Relaxed structures from a DFT study of Hf on La's site next to Y on La's site in La2O3 (P-3m1)

They can include metastable forms and reference structures, such as a clean host or a free molecule. Learned potentials proposed many of the starting structures, and made any amorphous part.

A periodic cell (HfLa46O72Y, charge -1), relaxed in r2SCAN:
120
Lattice="0 13.632 0 11.8057 -6.816 0 0 -6.816 -12.2535" pbc="T T T"
O 3.495 -4.809 -11.571
O 0.338 -4.748 -11.499
O 1.955 6.077 -11.487
O 0.02 2.324 -11.372
O 3.928 2.329 -11.374
O 9.886 -7.991 -11.326
O 5.865 -7.948 -11.252
O 7.889 -4.681 -11.273
O 1.969 -1.167 -11.3
O 5.798 -1.067 -11.271
O 7.917 2.245 -11.319
O 9.85 -1.124 -11.223
La 5.735 -5.576 -10.799
La 3.947 -2.488 -10.816
La 7.872 -9.085 -10.681
La 9.883 -5.694 -10.707
La 0.04 -2.377 -10.739
La 7.749 -2.356 -10.735
La 1.984 1.136 -10.723
La 5.892 1.166 -10.699
La 9.938 1.164 -10.732
La 0.066 4.607 -10.738
La 3.847 4.619 -10.739
Hf 1.947 -5.68 -10.504
O 10.018 -10.311 -9.302
O 3.511 -6.567 -9.301
O 1.965 -3.88 -9.33
O 1.972 3.594 -9.333
O 0.35 7.043 -9.303
O 5.765 -3.504 -9.239
O 9.839 -3.476 -9.159
O 0.048 0.056 -9.171
O 7.968 -6.936 -9.074
O 7.804 0.001 -9.103
O 3.885 0.177 -9.102
O 5.936 3.391 -9.138
La 9.882 -7.954 -7.716
La 3.909 -4.564 -7.654
La 7.85 -4.642 -7.734
La 11.758 -4.498 -7.691
La 9.713 -1.203 -7.733
La 5.853 -1.131 -7.749
La 1.973 -0.956 -7.673
La 7.863 2.181 -7.669
La 3.968 2.311 -7.669
La 6.021 5.589 -7.66
La 1.965 5.758 -7.664
La 0.026 9.076 -7.644
O 5.864 -5.781 -7.066
O 7.817 -2.353 -7.124
O 0.09 -2.266 -7.077
O 3.845 -2.261 -7.103
O 11.773 -2.206 -7.106
O 9.861 1.082 -7.065
O 3.952 4.616 -7.058
O 9.851 -5.695 -7.03
O 5.887 1.129 -6.99
O 1.957 1.265 -7.032
O 7.944 4.457 -7.026
O 1.961 8.005 -6.875
O 5.922 -1.193 -5.362
O 9.845 -7.979 -5.308
O 7.834 -4.6 -5.287
O 9.747 -1.157 -5.305
O 1.956 5.745 -5.272
O 3.981 -4.557 -5.191
O 11.786 -4.518 -5.223
O 1.966 -1.015 -5.225
O 7.879 2.227 -5.192
O 3.936 2.296 -5.188
O 11.761 2.28 -5.178
O 5.969 5.612 -5.207
La 5.908 -5.745 -4.559
La 9.827 -5.709 -4.584
La 7.838 -2.329 -4.614
La 0.016 -2.24 -4.587
La 3.929 -2.241 -4.617
La 11.796 -2.225 -4.616
La 9.825 1.088 -4.562
La 7.946 4.506 -4.551
La 5.88 1.056 -4.54
La 1.973 1.237 -4.486
La 3.886 4.582 -4.55
La 1.971 7.989 -4.527
O 4.188 -0.249 -3.211
O 1.836 3.712 -3.246
O 11.643 -6.881 -3.106
O 9.784 -3.414 -3.062
O 7.835 -0.109 -3.06
O 11.724 -0.042 -3.073
O 9.864 3.495 -3.053
O 3.928 6.784 -3.081
O 7.966 6.815 -3.076
O 1.964 10.294 -3.107
O 5.938 -3.43 -3.023
O 5.799 3.314 -2.926
O 2.157 1.25 -1.873
La 5.901 -1.202 -1.562
La 2.01 -1.058 -1.646
La 0.071 2.267 -1.646
La 11.766 2.317 -1.554
La 1.908 5.677 -1.575
La 3.954 9.085 -1.558
La 7.889 -4.572 -1.534
La 9.809 -1.15 -1.543
Y 4.094 2.338 -1.49
La 7.737 2.288 -1.453
La 5.855 5.547 -1.461
La 9.865 5.702 -1.538
O 3.773 4.48 -0.975
O 3.873 -2.27 -0.861
O 11.774 -2.333 -0.86
O 5.794 1.013 -0.943
O 9.819 1.143 -0.907
O 7.947 4.585 -0.872
O 5.901 7.922 -0.897
O 1.955 7.976 -0.932
O 0.064 11.399 -0.865
O 9.903 -5.638 -0.848
O 7.878 -2.304 -0.822
